| formula | symmetry | theory | result |
|---|---|---|---|
| Li₂SeO₃ | P1̄, No. 2 | r2SCAN+rVV10 | hole eff. mass (18° from [011]) 2.8 m_e; hole eff. mass (11° from [11̄1]) 3.1 m_e; hole eff. mass (26° from [101̄]) 4.9 m_e |
| Ag₂GaBS₄ | I4̄, No. 82 | DFT-r2SCAN | hole effective mass in the ab plane 0.84 m_e; mh* (∥ c) 2.0 m_e |
| C₁₀H₁₀AgN₃O₅ | P1̄, No. 2 | r2SCAN+rVV10 | mh* (11° from b) 3.5 m_e; valence-band hole effective mass at an angle of 12° to the reciprocal axis a* 14 m_e; hole eff. mass (10° from ab-plane normal) 39 m_e |
| Hf₇ZrO₁₆ | P1̄, No. 2 | DFT-r2SCAN | valence-band hole effective mass at an angle of 44° to the reciprocal axis a* 1.5 m_e; hole eff. mass (42° from ab-plane normal) 2.3 m_e; effective hole mass at 44 degrees from the direction perpendicular to the a–c plane 16 m_e |
| IrV₂S₆ | P1̄, No. 2 | r2SCAN+rVV10 | hole eff. mass (18° from [11̄0]) 2.0 m_e; hole eff. mass (15° from [111̄]) 5.2 m_e; hole eff. mass (13° from [101]) 6.2 m_e |
| sodium hexachlorotitanate(III) | P2₁/c, No. 14 | r2SCAN+U | hole mass 3° off the a-axis 5.4 m_e; hole effective mass along the b axis 13 m_e |
| Cs₅IBr₄ | Immm, No. 71 | r2SCAN+rVV10 | hole effective mass along the b axis 0.55 m_e; hole effective mass along [100] 29 m_e |
| KCa₂YBr₈ | P2/m, No. 10 | r2SCAN+rVV10 | hole mass 19° off the a-axis 4.2 m_e; hole eff. mass (19° from ab-plane normal) 9.7 m_e; hole effective mass along the b axis 16 m_e |
| Rb₂Ni₃Se₄ | Fmmm, No. 69 | r2SCAN+rVV10 | hole effective mass along the b axis 0.99 m_e; hole effective mass along [100] 1.0 m_e; mh* (∥ c) 36 m_e |
| (H₃O)₂H₂P₂O₆ | Pccn, No. 56 | r2SCAN+rVV10 | hole effective mass along [100] 1.4 m_e; mh* (∥ c) 5.7 m_e |
| Ce₄HfO₁₀ | R3̄m, No. 166 | DFT-r2SCAN | hole effective mass in the ab plane 1.6 m_e |
| Rb₂Zr₆O₁₃ | C2/m, No. 12 | DFT-r2SCAN | hole effective mass along the b axis 5.2 m_e; hole eff. mass (7° from [101̄]) 31 m_e; hole eff. mass (20° from ab-plane normal) 43 m_e |
| C₇H₁₀N₂O₆ | C2/c, No. 15 | r2SCAN+rVV10 | hole effective mass along [100] 3.5 m_e; hole effective mass along the b axis 7.0 m_e; out-of-plane hole effective mass (⊥ ab) 9.5 m_e |
| AgFe₂Cl₆ | C2, No. 5 | r2SCAN+U+rVV10 | hole effective mass along the b axis 3.6 m_e; hole mass 4° off the a-axis 4.1 m_e; hole eff. mass (4° from ab-plane normal) 26 m_e |
| Zn₄MnO₅ | Cm, No. 8 | r2SCAN+U | hole effective mass along [100] 2.0 m_e; hole effective mass along the b axis 16 m_e; out-of-plane hole effective mass (⊥ ab) 26 m_e |
| Tl₂ZnSnSe₄ | I4̄2m, No. 121 | r2SCAN+rVV10 | hole effective mass in the ab plane 0.38 m_e; mh* (∥ c) 3.0 m_e |
| Fr₄BeBi₂ | R3̄m, No. 166 | r2SCAN+rVV10 | hole effective mass in the ab plane 1.2 m_e; mh* (∥ c) 1.3 m_e |
| Cu₃Co₃Te₂O₁₆ | P1, No. 1 | r2SCAN+U | hole eff. mass (5° from [11̄0]) 1.1 m_e; hole eff. mass (4° from [110]) 4.1 m_e; mh* (∥ c) 39 m_e |
| Lu₂GeO₅ | C2/c, No. 15 | DFT-r2SCAN | mh* (∥ c) 1.4 m_e |
| Tl3HgZn2F9 | P-3m1 | DFT-r2SCAN | hole effective mass in the ab plane 1.7 m_e; mh* (∥ c) 1.9 m_e |
| AgZn2WO6 | P1 | DFT-r2SCAN | mh* (6° from b) 2.0 m_e; hole eff. mass (12° from [101̄]) 11 m_e; hole eff. mass (21° from [101]) 22 m_e |
| CsC₂N₅ | C2/c, No. 15 | DFT-r2SCAN | mh* (∥ c) 3.0 m_e; hole effective mass along the b axis 24 m_e |
| Hf₃O₃N₂ | Cmcm, No. 63 | DFT-r2SCAN | hole effective mass along [100] 0.82 m_e; mh* (∥ c) 1.2 m_e; hole effective mass along the b axis 2.4 m_e |
| CsDyVBr6 | P312 | r2SCAN+U+rVV10 | hole effective mass in the ab plane 26 m_e |
| trilithium niobate | I4/mmm, No. 139 | DFT-r2SCAN | hole effective mass in the ab plane 1.7 m_e; mh* (∥ c) 3.2 m_e |
| CsCmTe2 | R-3m | r2SCAN+rVV10 | hole effective mass in the ab plane 0.47 m_e; mh* (∥ c) 3.5 m_e |
| Pa₃SiN₆ | Cmc2₁, No. 36 | DFT-r2SCAN | hole effective mass along [100] 3.5 m_e; mh* (∥ c) 3.9 m_e; hole effective mass along the b axis 33 m_e |
| CaAgRuF₆ | P4₂nm, No. 102 | DFT-r2SCAN | hole effective mass in the ab plane 12 m_e |
| dichromium pentoxide | Pmmn, No. 59 | r2SCAN+U+rVV10 | hole effective mass along the b axis 5.4 m_e; hole effective mass along [100] 10 m_e |
| MnZr2TaO8 | C2/m | r2SCAN+U | hole eff. mass (10° from [101̄]) 1.6 m_e; hole effective mass along the b axis 3.6 m_e; hole eff. mass (13° from [101]) 6.2 m_e |
| Sr2MnHfS5 | Cmc21 | DFT-r2SCAN | mh* (∥ c) 3.8 m_e; hole effective mass along the b axis 5.2 m_e; hole effective mass along [100] 12 m_e |
| CsCrSn2Br8 | P-1 | r2SCAN+U+rVV10 | hole effective mass mh* at 21° from [001] 1.1 m_e; hole mass 18° off the a-axis 3.2 m_e; effective hole mass at 13 degrees from the direction perpendicular to the a–c plane 9.8 m_e |